trimanganese silicide/a-Al2O3 interface by r2SCAN with HSE06 band edges (remark: a learned potential made the glass; doubtful) → p-type barrier height 4.185 eV